Calculated properties

DFT-LDA run on cubic KBaTi2O6 (potassium barium titanium oxide) (Fm-3m, no. 225) finished: total magnetic moment per atom = 0.00 μ_B/atom
HISS run on tetragonal intermetallic ZnPd5Al4 (P4/mmm, no. 123) finished: computed energy gap = 0.00 eV